Simulation summary

Q: What does r²SCAN+rVV10 give for the reaction O-H* + ZnEt2 → O-ZnEt* + C2H6 (ZnEt2 = diethylzinc) at a full inhibitor layer of (dimethylamino)trimethylsilane (bound by SiMe3(NMe2) + H* → SiC3H9* + C2H7N; 2.5 per nm²) on amorphous HfO2 with 6.7×10¹⁴ OH/cm² (1.19 nm² cell) (remark: one patch of a glass that a learned potential made)?
A: The Bader net atomic charge of the reacting O at the saddle point is -1.31 e, the Bader net atomic charge of the reacting H at the saddle point is 0.51 e, the Bader net atomic charge of the reacting Zn at the saddle point is 0.95 e and the Bader net atomic charge of the reacting C at the saddle point is -0.38 e.

Task: estimate the optB88-vdW//r²SCAN+rVV10 result for the reaction Ru(tmm)(CO)3 → C7H5O3Ru* + H* (by C-H scission; Ru(tmm)(CO)3 = tricarbonyl(trimethylenemethane)ruthenium) at a full inhibitor layer of benzenethiol (bound by PhSH → C6H5S* + ½ H2; 1.9 per nm²) on bare Ru(0001) (1.57 nm² cell) (remark: not checked against measurements; the inhibitors move aside, over an unknown barrier; the top may be a constrained point on the way into the layer).
Answer: ΔE‡ relative to the separated reactants 0.63 eV, energy barrier with respect to the adsorbed state 1.32 eV and ΔETS = ETS(with inhibitor) − ETS(without inhibitor), best site on each surface 3.35 eV

Q: What does HSE06-D3(BJ)//r²SCAN+rVV10 give for the reaction MoCl5 → MoCl4(Cl)* + Cl* (in which the surface's Si-Cl bond parts, with what it took from the surface in brackets) on low-cristobalite SiO2(101) carrying 4.9 surface-bound Cl per nm² (1.63 nm² cell) (remark: not checked against measurements)?
A: The reaction energy to the adsorbed products, relative to the separated reactants is -0.54 eV.

Task: estimate the rev-vdW-DF2//r²SCAN+rVV10 result for the reaction Ru(PhEt)(Et-chd) → Ru(Et-chd)* + PhEt* (Ru(PhEt)(Et-chd) = (1-ethyl-1,4-cyclohexadiene)(ethylbenzene)ruthenium) at a full inhibitor layer of 3-hexyne (bound by hexyne → C6H9* + ½ H2; 2.7 per nm²), less one molecule per cell, on clean Cu(111) surface (1.48 nm² cell) (remark: not checked against measurements; from a constrained structure, not a true saddle; the inhibitors move aside, over an unknown barrier).
Answer: ΔE‡ relative to the separated reactants 0.25 eV, energy barrier with respect to the adsorbed state 1.16 eV and ΔETS = ETS(with inhibitor) − ETS(without inhibitor), best site on each surface 0.27 eV

Q: What does r²SCAN+rVV10 give for the reaction LaCp3 → C15H14La* + H* (by C-H scission; LaCp3 = tris(cyclopentadienyl)lanthanum) at a full inhibitor layer of (dimethylamino)trimethylsilane (bound by SiMe3(NMe2) → SiC5H14N* + ½ H2; 2.0 per nm²), less one molecule per cell, on clean W(110) surface (1.48 nm² cell) (remark: an unconfirmed saddle)?
A: The Bader net atomic charge of the reacting W at the saddle point is 0.02 e, the Bader net atomic charge of the reacting C at the saddle point is -0.26 e and the Bader net atomic charge of the reacting H at the saddle point is -0.02 e.

Task: estimate the transition-state theory on r²SCAN+rVV10 result for the reaction Ru(cymene)(chd) → Ru(cymene)* + chd* (Ru(cymene)(chd) = (1,3-cyclohexadiene)(p-cymene)ruthenium) at a full inhibitor layer of acetic acid (bound by AcOH → C2H3O2* + ½ H2; 5.6 per nm²), less one molecule per cell, on bare TiN(100) surface (1.78 nm² cell, gas at 10 Pa) (remark: not checked against measurements; from a constrained structure, not a true saddle; the final products' energy is unknown; with estimated vibrations).
Answer: log10 of the net rate per site in s⁻¹ at 150 °C, ignoring competing reactions -54.0, log10 of the net rate per site in s⁻¹ at 250 °C, ignoring competing reactions -44.1 and log10 of the net rate per site in s⁻¹ at 350 °C, ignoring competing reactions -37.4